Calculated properties

1. RuCl2(CO)3 adsorbed on Ru/Si-terminated CsCl-type RuSi(110) precovered with 16.5 Ru per nm², lateral cell area: 0.97 nm²: rev-vdW-DF2 (remark: the program warned about an electronic state; an adsorbed state may be short-lived; it may split as it lands) shortest bond from adsorbate Ru to surface Ru 2.68 Å, shortest bond from adsorbate C to surface Ru 2.04 Å, shortest bond from adsorbate O to surface Ru 2.04 Å, shortest bond from adsorbate Cl to surface Ru 2.30 Å, longest Ru-C bond length within the adsorbate 2.02 Å, longest C-O bond length within the adsorbate 1.28 Å
2. Ru(hfac)2(CO)2 adsorbed on Ru(0001) precovered with 3.8 CO per nm², 1.59 nm² cell, hfac: hexafluoroacetylacetonate: rev-vdW-DF2 shortest bond from adsorbate Ru to surface Ru 2.97 Å, shortest bond from adsorbate C to surface Ru 2.05 Å, shortest bond from adsorbate O to surface Ru 2.13 Å, longest Ru-C bond length within the adsorbate 2.16 Å, longest C-O bond length within the adsorbate 1.41 Å, longest Ru-O bond length within the adsorbate 2.23 Å
3. RuH(PF3) adsorbed on Al/Ru-terminated RuAl(110): rev-vdW-DF2 (remark: a ligand is bound by another atom than usual) shortest bond from adsorbate Ru to surface Ru 2.31 Å, shortest bond from adsorbate Ru to surface Al 2.44 Å, shortest bond from adsorbate P to surface Ru 2.15 Å, shortest bond from adsorbate H to surface Ru 1.81 Å, longest F-P bond length within the adsorbate 1.72 Å, Ru-F bond length within the adsorbate 2.27 Å